Calculated properties

HSE06-D3//r2SCAN+rVV10 run on SiBr4 adsorbed on hydroxylated α-Al2O3(0001), with 15.3 bridging OH per nm², coverage 0.73 per nm², intact (remark: not checked against measurements) finished: ΔE_ads (negative means binding) = -0.70 eV
ωB97M-V//ωB97X-D3(BJ) run on PbH2⁺ (weakly bound adduct) + H + 2e⁻ channel in electron-impact ionization of gas-phase PbH3 (remark: not checked against measurements) finished: thermodynamic threshold energy at 0 K = 8.08 eV
HSE06 on r2SCAN+rVV10 geometries run on wurtzite AlN with Zn on 8.33% of the cation sites and Ti on 8.33% of the cation sites, (0001) film at -2% biaxial strain, one quasi-random Al40Zn4Ti4N48 cell (remark: this method missed its lab check) finished: computed energy gap (counting any defect levels) = 3.02 eV
DFT (r2SCAN) run on interstitial H in amorphous In-Ga-Zn oxide (In:Ga:Zn = 1:3:2), 168-atom sample no. 3 (remark: a learned potential made the glass; not checked against measurements) finished: mean energy over all O sites relative to the most stable form found, charge +1 = 1.17 eV, standard deviation of the energy distribution over all O sites, +1 charge state = 0.34 eV
HSE06 at r2SCAN's lattice run on m-hafnium oxide, C_O-Cu_i pair, charge 0, at a 4-fold site of O, C1 symmetry finished: C–Cu bond length at the defect = 1.875 Å
harmonic transition-state theory on rev-vdW-DF2 run on ring cleavage of surface-bound cyclo[CCHCHCHCH] to give the open-chain species CHCHCHCHC* on Ir(211) (remark: this method missed its lab check on barriers) finished: log10(kf/s⁻¹) at 200 °C = 1.9, log10(kf/s⁻¹) at 300 °C = 3.9, log10(kf/s⁻¹) at 400 °C = 5.2, log₁₀ of the backward rate constant kb (s⁻¹) at 300 °C = 1.8
DFT (r2SCAN) run on amorphous InGaZnO4 cooled from the melt at 3 K/ps, O atom (bonded to 1 In, 1 Ga and 1 Zn; 3.00 Å from the defect) at an O vacancy holding one H (charge -1; as H on metal; the missing O was bonded to 2 Ga and 2 Zn; nearest metals Zn at 1.3 Å, Zn at 1.6 Å, Ga at 2.3 Å, In at 2.8 Å and Ga at 3.2 Å) (remark: not checked against measurements; a learned potential made the glass; it may ionize in a larger cell; metals trap two of the electrons, and in HSE06 such forms are almost never as stable as charge +1; without the cell's charged background, about 0.2 eV higher per unit of positive charge; with the core hole its sign may differ) finished: initial-state O 1s core-level binding energy shift relative to the O average in the defect-free film = -0.59 eV, O 1s binding energy shift without final-state effects, relative to the same atom in the absence of the defect = -0.29 eV
RPBE on rescaled r2SCAN geometries run on hexagonal TaN (tantalum nitride) in P-6m2, freestanding nanowire (growth direction [10-10], diameter 0.99 nm), 36 atoms per repeat, as Ta18N18, 300 K, current along the wire (remark: not checked against measurements; another spin state competes) finished: ballistic Landauer conductance = 2.10 G₀, ballistic electrical conductance divided by cross-section area = 0.209 ×10¹⁵ S/m², ballistic conductance per unit area relative to bulk = 5.06, relative conductivity σ/σ_bulk (constant-τ approximation, same τ for both) = 2.17, majority-spin fraction of the ballistic conductance = 37 %
DFT (r2SCAN) run on orthorhombic CaPtGe2 in Immm, r2SCAN structure, axes a < b < c finished: ballistic-limit conductance per cross-sectional area, current crossing the (111) plane = 0.395 ×10¹⁵ S/m²
PBEsol (partly with r2SCAN force constants) + T-matrix and Boltzmann transport run on cubic C (carbon) in Fd-3m, Li_i defect, charge +1, no free-carrier scattering (remark: the same calculation in r2SCAN missed its lab check on dopants that give free carriers; from a small supercell, whose images affect the defect strongly) finished: κ_lat(300 K) at a defect concentration of 1×10¹⁷ cm⁻³ = 2310 W/(m K), κ_lat(300 K) at a defect concentration of 1×10¹⁸ cm⁻³ = 2280 W/(m K), lattice thermal conductivity (LTC) with 1 × 10^19 defects/cm^3 at T = 300 K = 2050 W/(m K), lattice contribution to the thermal conductivity at 300 K with 1 × 10²⁰ defects per cm³ = 1320 W/(m K), kL (300 K, defect conc. 1e21 cm⁻³) = 668 W/(m K)
PBE0-D3(BJ) on r2SCAN+rVV10 geometries run on amorphous SiOCN with 11 at.% H (Si40O40N18C10H14 model), one CO molecule, at one cell's lowest site, centred 3.15 Å from the nearest atom of the undisturbed glass, closest contact O to H 2.95 Å (remark: not checked against measurements; the glass is a bond-switching model; for the intact gas, which may also react with the glass) finished: ΔE_sol (free gas → dissolved state, negative if exothermic) = -0.40 eV
ωB97M-V//ωB97X-D3(BJ) run on the gas-phase dissociation SiMe(SH)⁺ → SiMe + SH⁺ (remark: not checked against measurements) finished: fragmentation energy at 0 K = 6.01 eV
PBEsol on r2SCAN+rVV10 geometries run on P4mm BaTiO3(001) ferroelectric capacitor with SrO-terminated SrIrO3(001) top and bottom electrodes in short circuit, 17 cation planes thick, ending in TiO2, cubic perovskite SrIrO3 strained to fit the film, abrupt single-domain model (remark: the same calculation in r2SCAN+rVV10 missed its lab check; a band edge may be pinned at the Fermi level; includes any change in the interface's bonding) finished: ferroelectric modulation of the electron barrier height (polarisation away from minus towards the electrode) = 0.56 eV
DFT (r2SCAN) run on amorphous Si2N2O with one added Mo atom, charge +1, Fermi level at mid-gap, mean over cells' lowest sites (remark: not checked against measurements; a learned potential made the glass; the guest binds to a flaw of the glass in some cells; the glass settled further in some cells) finished: formation energy with μ_Mo = E(bulk Mo) = 3.05 eV, solution energy relative to a free Mo atom = -2.56 eV
RPBE//r2SCAN+rVV10 run on bare copper(111), reaction AlMe3 → C3H8Al* + H* (by C-H scission; AlMe3 = trimethylaluminium), 0.88 nm² cell (remark: not checked against measurements) finished: adsorbed-product state energy with respect to the isolated reactants = 0.83 eV
scalar-relativistic PBE0 run on single gas-phase pair of neutral Tc and La atoms, lowest electronic state found, classical scattering by the repulsive part of the potential, by centre-of-mass energy (remark: not checked against measurements) finished: elastic momentum-transfer cross section Qm at 100 eV = 5.01 Å², elastic momentum-transfer cross section Qm at 300 eV = 3.41 Å², elastic momentum-transfer cross section Qm at 1000 eV = 1.96 Å², elastic momentum-transfer cross section Qm at 3000 eV = 1.07 Å²